{"formula": "pristine (110) surface of rutile TiO2", "case": "ordered monolayer of the carboxylic acid C9H18O2 (R-COOH → RCOO* + H*, R = octyl, H* on a surface anion)", "xc": "optB88-vdW on rev-vdW-DF2 geometries", "remark": "not checked against measurements; sensitive to the slab's thickness; a small difference, which magnifies errors", "reaction energy per added molecule (on going from 2.61 to 3.49 per nm², negative if favourable) [eV]": -2.5}
{"formula": "bare wurtzite ZnO(10-10)", "case": "ordered monolayer of the alcohol C4H10O (R-OH → RO* + H*, R = butyl, H* on a surface anion)", "xc": "r2SCAN+rVV10 on rev-vdW-DF2 geometries", "remark": "not checked against measurements; a small difference, which magnifies errors; at one density or more, protons moved, so the layer isn't quite the equation's product", "reaction energy per added molecule (on going from 2.98 to 3.98 per nm², negative if favourable) [eV]": -1.8, "reaction energy per added molecule (on going from 3.98 to 4.47 per nm², negative if favourable) [eV]": -1.4}
{"formula": "pristine Al(111)", "case": "ordered monolayer of the carboxylic acid C13H23F3O2 (R-COOH → RCOO* + ½ H2, R = 12,12,12-trifluorododecyl)", "xc": "rev-vdW-DF2", "remark": "not checked against measurements; a thicker slab binds a little more weakly; a small difference, which magnifies errors", "reaction energy per added molecule (on going from 3.63 to 4.15 per nm², negative if favourable) [eV]": -2.7, "reaction energy per added molecule (on going from 4.15 to 4.84 per nm², negative if favourable) [eV]": -2.4}
{"formula": "pristine (110) surface of rutile SnO2", "case": "ordered monolayer of the sulfonic acid C6H6O3S (R-SO3H → RSO3* + H*, R = phenyl, H* on a surface anion)", "xc": "r2SCAN+rVV10 on rev-vdW-DF2 geometries", "remark": "not checked against measurements; sensitive to the slab's thickness; a small difference, which magnifies errors", "reaction energy per added molecule (on going from 2.33 to 3.11 per nm², negative if favourable) [eV]": -2.2}